First-principles data

Task: estimate the r2SCAN result for Cd₂SeTe (space group P4/nmm, no. 129).
Answer: heat of formation -0.51 eV atom⁻¹